Computed values

Calculations on BaYIn2 (P4/mmm) with HSE06 yield a density of states within about 0.2 eV of the Fermi energy of 0.543 states/eV per atom, a mean carrier speed at the Fermi energy of 5.519 10⁵ m/s, a Hill shear modulus of 21.22 GPa, a VRH-averaged elastic modulus E of 53.65 GPa, an elastic modulus C11 of 48.20 GPa and an elastic modulus C12 of 34.65 GPa.
With r2SCAN, we obtain for chalcopyrite AgGaS2 (I-42d) (+1.5% biaxial strain in the (110) plane) an E(ε) − E(0) of 3.179 meV atom⁻¹ and an average in-plane stress (tensile positive) of 1.569 GPa.